Task: estimate the HSE06@PBE result for monoclinic ordered SnS₀.₆Se₁.₄ in Cm, no. 8.
Answer: theoretical bandgap 1.2 eV